DFT results

Task: estimate the PBEsol result for Y4HfRh5 (#123).
Answer: near-Fermi-level density of states (DOS, window half-width ≈ 0.2 eV) 0.493 states/eV per atom

Task: estimate the PET-OMat-S (machine-learned potential) result for Ti2Cu6B (#225).
Answer: average volume per atom 13 Å^3/atom

Task: estimate the HSE06 result for La2SbSe (Fd-3m) (+2.4% biaxial strain in the (001) plane, other dimensions held).
Answer: near-Fermi-level density of states (DOS, window half-width ≈ 0.4 eV) 0.356 states/eV per atom

Task: estimate the LDA result for SrIr3Ga2 (#191) (remark: doubtful).
Answer: near-Fermi-level density of states (DOS, window half-width ≈ 0.2 eV) 0.530 states/eV per atom

Q: What does PBEsol give for NbSi2O6 (#162)?
A: The ΔEf is -2.7 eV atom⁻¹.

Task: estimate the WC result for PbCa3O4 (Pm-3m).
Answer: effective mass of electrons 0.72 m_0

Task: estimate the rev-vdW-DF2 result for PbGe8C7 (#156) (remark: doubtful: the cells may differ in a second way, such as a distortion that only some of them made, so their differences needn't come from the stated change).
Answer: average volume per atom 15 Å^3/atom

Q: What does r2SCAN+D3(BJ) give for Nb2SnTe6 (#12)?
A: The ρ is 7.392 g/cm^3, the average nearest-neighbor distance is 2.834 angstrom, the unit cell dimension a is 17.19 angstrom, the b-axis lattice constant is 3.680 angstrom, the unit cell dimension c is 8.582 angstrom and the lattice angle β of the conventional cell is 117.6 deg.

Q: What does HSE06 give for 15R-ZnS?
A: The computed band gap Eg is 3.3 eV.
Experimentally, ZnS (phase not stated) has a band gap of 3.66 eV (300 K, direct).

Q: What does rVV10 give for C10H14O4Ni (#2) (remark: doubtful)?
A: The hole effective mass mh* harmonically averaged over directions is 2.754 m_0.

Task: estimate the LDA result for RbRh3O6 (#12) (on the lattice of RbCo3O6).
Answer: magnetization M 0.1 Bohr magnetons per atom

Task: estimate the AM05 result for γ''-NbNi3 (#139) (+2% uniaxial strain along [001]).
Answer: near-Fermi-level density of states (DOS, window half-width ≈ 0.2 eV) 0.430 states/eV per atom and mean Fermi velocity ⟨vF⟩ 3.913 10⁵ m/s

Q: What does PBEsol give for Ru2CoNiAl4 (#123)?
A: The average volume per atom is 12 Å^3/atom.

Q: What does PBEsol give for Pb2Cd2S3Se (#123)?
A: The computed band gap Eg is 0.0 eV.

Q: What does PBEsol give for Nb2Co7 (#12) (+1.6% biaxial strain in the (100) plane, other dimensions held)?
A: The average nearest-neighbor distance is 2.382 angstrom, the distance from cobalt to the closest atom in its first coordination shell is 2.256 angstrom and the d_max from Co to its first coordination shell is 2.774 angstrom.

Q: What does WC give for Fe3CoSi4 (#146)?
A: The near-Fermi-level density of states (DOS, window half-width ≈ 0.2 eV) is 0.796 states/eV per atom, the spin polarisation of the electronic states near the Fermi level is 17.10 % and the largest atomic spin magnetic moment is 0.450 μ_B.